Computed values

compound  symmetry  system  method  remark  energy of substitution [eV]
tau-MnAl  -  point defect Ir(Mn), substitution level 1/16  r2SCAN  -  -1.2
Au15AgIn4  P4/mmm  Zn substituting for In (site 2 of 2), 1 in 8  r2SCAN  -  0.1
Sn2GeSi2  P-1  point defect Bi(Sn) (next to 1 Ge, 2 Si and 1 Sn), substitution level 1/12  SG4  doubtful: it includes the strain energy of another functional's geometry  0.9
rock-salt PbTe  -  point defect S(Te), substitution level 1/16  PET-OMat-S (machine-learned potential)  -  -0.1
In3Te4  R-3m  Ti substituting for In (site 2 of 2), 1 in 12  rev-vdW-DF2  doubtful: it includes the strain energy of another functional's geometry  -0.7
Sc2Rh4Cu2B  I4/mmm  Ga substituting for B, 1 in 4  SevenNet-l3i5 (machine-learned potential)  -  1.2
BaSrTiSe4  P21/m  point defect Al(Ti), substitution level 1/4  PBEsol  doubtful  1.4
In2GaP2Sb  Imm2  point defect Si(Ga), substitution level 1/5  PBEsol  doubtful: it relaxed to a cell whose proportions differ from the given one's by over 8%  1.1
RuO2  P42/mnm  point defect Na(Ru), substitution level 1/8  SOGGA  -  -0.2
Zr2V3Cr  R-3m  point defect Hf(Zr), substitution level 1/8  r2SCAN  -  -0.1
Sc4C3  I-43d  point defect Sb(C), substitution level 1/12  LDA  doubtful: it includes the strain energy of another functional's geometry  2.3
CoPt2Ni9  P4/mmm  point defect Mn(Pt), substitution level 1/8  PBEsol  -  0.1
TaPd  P4/nmm  point defect Pt(Pd), substitution level 1/16  SevenNet-l3i5 (machine-learned potential)  -  -0.4
In2Ga4P5As  R3  point defect S(P) (next to 4 Ga), substitution level 1/10  r2SCAN  -  0.7
Mn3Al4  I4/mmm  point defect Cu(Mn) (8-fold site), substitution level 1/15  PBEsol  -  0.8
CoPt2  P-62m  point defect Au(Pt) (12-fold site), substitution level 1/18  OFR2  doubtful: it includes the strain energy of another functional's geometry  0.6